DFT results

At the r2SCAN meta-GGA level, SrMgPaN3 (space group P21/m, No. 11) shows a Pa 6d electron count per atom (filled states) of 2.2, a protactinium 6d band centre (filled states only, valence band top at zero) of -2.39 eV, a Pa 5f electron count per atom (filled states) of 1.6, a protactinium 5f band centre (filled states only, valence band top at zero) of -1.07 eV, a N 2p electron count per atom (filled states) of 4.3 and a nitrogen 2p band centre (filled states only, valence band top at zero) of -1.47 eV. At the r2SCAN meta-GGA level, AgAuV2S4 (space group P-3m1) shows an Ag 4d electron count per atom (filled states) of 9.8, a silver 4d band centre (filled states only, valence band top at zero) of -4.75 eV, an Au 5d electron count per atom (filled states) of 9.6, a gold 5d band centre (filled states only, valence band top at zero) of -3.97 eV, a V 3d electron count per atom (filled states) of 3.9 and a vanadium 3d band centre (filled states only, valence band top at zero) of -2.36 eV. According to r2SCAN meta-GGA, Ac2ZrP2N6 (space group R-3m, No. 166) has an Ac 6d electron count per atom (filled states) of 1.2, an actinium 6d band centre (filled states only, valence band top at zero) of -3.15 eV, an Ac 5f electron count per atom (filled states) of 0.4, an actinium 5f band centre (filled states only, valence band top at zero) of -2.82 eV, a Zr 4d electron count per atom (filled states) of 2.0 and a zirconium 4d band centre (filled states only, valence band top at zero) of -4.30 eV. At the r2SCAN+rVV10 level, FrLiAt2 (space group P4/nmm, No. 129) shows an At 6p electron count per atom (filled states) of 5.7 and an astatine 6p band centre (filled states only, valence band top at zero) of -1.30 eV. At the r2SCAN meta-GGA level, Pt2Cu3 (space group C2/m, No. 12) shows a Pt 5d electron count per atom (filled states) of 9.2, an occupied Pt 5d band centre relative to E_F of -3.19 eV, a Cu 3d electron count per atom (filled states) of 9.8 and an occupied Cu 3d band centre relative to E_F of -2.55 eV. At the r2SCAN meta-GGA level, Ac2H5 (space group I41/amd, No. 141) shows an Ac 6d electron count per atom (filled states) of 1.9, an occupied Ac 6d band centre relative to E_F of -4.20 eV, an Ac 5f electron count per atom (filled states) of 0.4, an occupied Ac 5f band centre relative to E_F of -3.89 eV, a H 1s electron count per atom (filled states) of 1.1 and an occupied H 1s band centre relative to E_F of -4.63 eV. According to r2SCAN+rVV10, KNaBr2 (space group R-3m) has a K 3p electron count per atom (filled states) of 6.0, a potassium 3p band centre (filled states only, valence band top at zero) of -11.52 eV, a Br 4p electron count per atom (filled states) of 5.8 and a bromine 4p band centre (filled states only, valence band top at zero) of -0.69 eV. At the r2SCAN+U level, Na6CoF8 (space group Fm-3m, No. 225) shows a Co 3d electron count per atom (filled states) of 7.2, a cobalt 3d band centre (filled states only, valence band top at zero) of -2.11 eV, a F 2p electron count per atom (filled states) of 5.8 and a fluorine 2p band centre (filled states only, valence band top at zero) of -3.37 eV. At the r2SCAN meta-GGA level, Ca2Rh2AsP (space group Pmc21, No. 26) shows a Rh 4d electron count per atom (filled states) of 8.6, an occupied Rh 4d band centre relative to E_F of -2.50 eV, an As 4s electron count per atom (filled states) of 1.7, an occupied As 4s band centre relative to E_F of -11.00 eV, an As 4p electron count per atom (filled states) of 4.2 and an occupied As 4p band centre relative to E_F of -2.92 eV. At the r2SCAN meta-GGA level, V2ZnAl (space group P4/mmm, No. 123) shows a V 3d electron count per atom (filled states) of 4.1, an occupied V 3d band centre relative to E_F of -1.85 eV, a Zn 3d electron count per atom (filled states) of 9.9, an occupied Zn 3d band centre relative to E_F of -7.77 eV, an Al 3p electron count per atom (filled states) of 2.8 and an occupied Al 3p band centre relative to E_F of -3.60 eV. At the r2SCAN meta-GGA level, Ta2NiP (space group Amm2, No. 38) shows a Ta 5d electron count per atom (filled states) of 4.1, an occupied Ta 5d band centre relative to E_F of -2.87 eV, a Ni 3d electron count per atom (filled states) of 8.7, an occupied Ni 3d band centre relative to E_F of -2.75 eV, a P 3p electron count per atom (filled states) of 3.7 and an occupied P 3p band centre relative to E_F of -5.60 eV. At the r2SCAN+U level, TiTaV2O6 (space group P1, No. 1) shows a Ti 3d electron count per atom (filled states) of 2.2, a titanium 3d band centre (filled states only, valence band top at zero) of -3.36 eV, a Ta 5d electron count per atom (filled states) of 2.4, a tantalum 5d band centre (filled states only, valence band top at zero) of -6.65 eV, a V 3d electron count per atom (filled states) of 3.4 and a vanadium 3d band centre (filled states only, valence band top at zero) of -1.49 eV. According to r2SCAN meta-GGA, SrIr2Sn2 (space group I4/mmm) has an Ir 5d electron count per atom (filled states) of 8.2, an occupied Ir 5d band centre relative to E_F of -2.85 eV, a Sn 5s electron count per atom (filled states) of 1.4, an occupied Sn 5s band centre relative to E_F of -8.06 eV, a Sn 5p electron count per atom (filled states) of 2.8 and an occupied Sn 5p band centre relative to E_F of -3.67 eV. According to r2SCAN meta-GGA, YIn(PO4)2 (space group I-4m2, No. 119) has a P 3p electron count per atom (filled states) of 1.0, a phosphorus 3p band centre (filled states only, valence band top at zero) of -4.97 eV, an O 2p electron count per atom (filled states) of 5.0 and an oxygen 2p band centre (filled states only, valence band top at zero) of -2.62 eV. According to r2SCAN+rVV10, C8H17B10NO (space group P21, No. 4) has a C 2p electron count per atom (filled states) of 2.9, a carbon 2p band centre (filled states only, valence band top at zero) of -4.79 eV, a H 1s electron count per atom (filled states) of 0.8, a hydrogen 1s band centre (filled states only, valence band top at zero) of -3.89 eV, a B 2p electron count per atom (filled states) of 2.2 and a boron 2p band centre (filled states only, valence band top at zero) of -3.39 eV. At the r2SCAN meta-GGA level, NbMo5 (space group C2/m) shows a Nb 4d electron count per atom (filled states) of 4.2, an occupied Nb 4d band centre relative to E_F of -2.61 eV, a Mo 4d electron count per atom (filled states) of 5.2 and an occupied Mo 4d band centre relative to E_F of -2.73 eV.